Computed values

At the LAK ΔSCF on r2SCAN geometries level, an In atom (with a share of the trapped electrons; neighbours O at 2.03, 2.19 and 2.20 Å; nearest metal In at 2.77 Å; 1.98 Å from the defect) at an O vacancy (charge 0; the missing O was bonded to 3 In and 1 Zn; nearest metals In at 1.5 Å, In at 2.0 Å, Zn at 2.8 Å, In at 2.8 Å and In at 3.3 Å) in amorphous InGaZnO4 of low density (5.24 g/cm³) (remark: not checked against measurements; a learned potential made the glass) shows a core-level In 3d binding-energy shift (relative to its element's mean in the defect-free film) of -0.31 eV.